{"formula": "O6Si2Ti", "sg": "C2, monoclinic", "case": "+1% biaxial strain in the (100) plane", "xc": "PBEsol", "lattice constant a [Å]": 9.376, "lattice constant b [Å]": 5.014, "lattice constant c [Å]": 5.744, "density [g/cm³]": 2.461, "mean distance to the nearest neighbour [Å]": 1.647, "shortest distance from O to its first shell of neighbours [Å]": 1.626}
{"formula": "α-alane (AlH3)", "case": "at 4.5 GPa", "xc": "PBE", "lattice constant a [Å]": 4.249, "lattice constant c [Å]": 11.64, "density [g/cm³]": 1.643, "mean distance to the nearest neighbour [Å]": 1.704, "shortest distance from Al to its first shell of neighbours [Å]": 1.704, "longest distance from Al to its first shell of neighbours [Å]": 1.704, "observed": "AlH3 (R-3c) at ambient pressure: density 1.48 g/cm³; AlH3 (α, R-3c) at ambient pressure: a = 4.449, c = 11.804 Å"}
{"formula": "BaPbNb2O6", "sg": "P4mm", "xc": "PBEsol", "lattice constant a [Å]": 5.753, "lattice constant c [Å]": 4.054, "density [g/cm³]": 7.751, "mean distance to the nearest neighbour [Å]": 2.176, "shortest distance from Nb to its first shell of neighbours [Å]": 2.018, "longest distance from Nb to its first shell of neighbours [Å]": 2.036}
{"formula": "NiPV", "sg": "Pnma, orthorhombic", "xc": "PBE", "lattice constant a [Å]": 5.877, "lattice constant b [Å]": 3.482, "lattice constant c [Å]": 6.841}